Simulation summary

When gaseous GaMe2 (name: dimethylgallium) is calculated with binary-encounter-Bethe (BEB) theory on Hartree-Fock orbitals with an ωB97M-V threshold (remark: not checked against measurements), the ionization rate constant Kiz for Maxwellian electrons at Te = 2 eV is 6.7e-16 m³/s, the ionization rate constant Kiz for Maxwellian electrons at Te = 3 eV is 3.5e-15 m³/s, the ionization rate constant Kiz for Maxwellian electrons at Te = 5 eV is 1.7e-14 m³/s and the ionization rate constant Kiz for Maxwellian electrons at Te = 10 eV is 7.4e-14 m³/s.
We ran ωB97M-V//ωB97X-D3(BJ) on the gas-phase dissociative ionization e⁻ + ReO3(OMe) → ReO2(OMe)⁺ + O + 2 e⁻ (remark: not checked against measurements) and found that its thermodynamic threshold energy at 0 K is 14.78 eV.
When CH3N(ads) → CH3(ads) + N(ads) on the Cu(111) surface is calculated with optB88-vdW//rev-vdW-DF2 (remark: the same calculation in rev-vdW-DF2 missed its lab check), the activation energy (Ea) relative to the adsorbed reactant state is 2.13 eV.
When a Zn atom (bonded to 4 O at 1.93 to 2.00 Å) in amorphous Ga-Zn-O with Ga:Zn = 2:1 (defect-free, quenched sample 1) is calculated with LAK on r²SCAN geometries (remark: such values missed their lab check; a learned potential made the glass), the QCC C_Q for Zn-67 is -10.1 MHz.
We ran r²SCAN+rVV10 on one H2O molecule in amorphous Al3O3N (at one cell's lowest site, centred 1.6 Å from the nearest atom of the undisturbed glass, closest contact H to O 1.52 Å, at rest) (remark: a learned potential made the glass; bonds of the glass change; for the intact gas, which may also react with the glass) and found that its 7th highest harmonic frequency from the guest-only partial Hessian is 500 cm^-1, its 8th highest harmonic frequency from the guest-only partial Hessian is 370 cm^-1 and its 9th highest harmonic frequency from the guest-only partial Hessian is 260 cm^-1.
We ran vdW-DF2 on adsorbed B2H6 on bare Rh(111) (coverage 1.01 per nm², reacted: split into B2H5 (on Rh) and H (on Rh), 2 B-H bonds opened) and found that its d_min(B_ads-Rh_surf) is 2.22 Å.
When the gas-phase ion-pair dissociation e⁻ + MoO2Br2 → MoOBr2⁺ + O⁻ + e⁻ is calculated with PBE0-D3(BJ)//ωB97X-D3(BJ) (remark: not checked against measurements), the thermodynamic threshold energy at 0 K is 13.42 eV.
When Na(Al) in cubic NiAl (nickel monoaluminide) (Pm-3m) (rich limits set by the pure elements or spontaneous vacancies, ignoring other compounds) is calculated with DFT (r2SCAN) (remark: not checked against measurements), the Na impurity formation energy in the Ni-rich limit, referenced to bulk Na is 1.72 eV and the Na impurity formation energy in the Al-rich limit, referenced to bulk Na is 2.78 eV.